Calculated properties

1. hexagonal TaSiC$_2$ in P6$_3$mc, vanadium replacing Ta, 1 in 8: GGA-PBEsol (remark: doubtful: it includes the strain energy of another functional's geometry) energy of substitution -0.01 eV
2. zinc blende gallium antimonide in F$\bar{4}$3m, Mg$_{Ga}$ center, 1 in 16: GGA-PBE (remark: doubtful) energy of substitution 0.16 eV
3. orthorhombic Zr$_3$SiO$_8$ in Cmmm, Nb$_{Zr}$ center (site 2 of 2), 1 in 6: AM05 (remark: doubtful: it includes the strain energy of another functional's geometry) energy of substitution 2.61 eV
4. orthorhombic lead difluoride (PbF$_2$) in Immm, Cu$_{Pb}$ center, under +1.6% of biaxial strain in the (110) plane, 1 in 8: GGA-PBEsol energy of substitution 3.52 eV
5. trigonal W$_4$Se$_7$Te in P3m1, Sb$_{Se}$ center (site 2 of 7), 1 in 28: GGA-PBE (remark: doubtful: it includes the strain energy of another functional's geometry) energy of substitution 2.15 eV
6. Ta2WMo2C5 in P3m1, Fe substituting for W, 1 in 4: PET-OMat-S (machine-learned potential) energy of substitution 1.95 eV
7. tetragonal Al$_4$CuTi in P4/nmm, Ta$_{Ti}$ center, 1 in 4: MACE-MPA-0 (machine-learned potential) energy of substitution 0.32 eV
8. MoSTe in P3m1, P substituting for Te (site 3 of 4), 1 in 12: LDA (remark: doubtful: it includes the strain energy of another functional's geometry) energy of substitution 0.17 eV
9. tetragonal SnGeO$_4$ in P$\bar{4}$2$_1$m, Bi$_{Sn}$ center, 1 in 4: MACE-MPA-0 (machine-learned potential) energy of substitution 2.64 eV
10. PdSe in P42/m, Cu substituting for Pd (site 3 of 3), 1 in 16: MACE-MPA-0 (machine-learned potential) energy of substitution 0.64 eV
11. Hf$_3$S$_2$Se$_2$Te$_2$, P$_{Te}$ center in a sheet, 1 in 6: MACE-MPA-0 (machine-learned potential) energy of substitution 0.57 eV
12. WMoS3Se in Pm, Br substituting for Se (next to 2 Mo and 1 W), 1 in 4: PET-OMAD-S+D3(BJ) (machine-learned potential) energy of substitution 0.41 eV
13. orthorhombic Si$_2$SnGe in Pmm2, Sb$_{Si}$ center (next to 4 Sn), 1 in 12: r2SCAN+rVV10 (remark: doubtful: it includes the strain energy of another functional's geometry) energy of substitution 0.51 eV
14. hexagonal MoTaSe$_4$ in P$\bar{6}$m2, Nb$_{Ta}$ center, 1 in 4: rev-vdW-DF2 energy of substitution -0.20 eV
15. 6H-SiC in P63mc, B substituting for C (site 2 of 3), 1 in 24: MACE-MPA-0 (machine-learned potential) energy of substitution 1.70 eV
16. monoclinic AlMoB in C2/c, Zn$_{Al}$ center, 1 in 10: PET-MAD-S 1.6 (machine-learned potential) energy of substitution 0.41 eV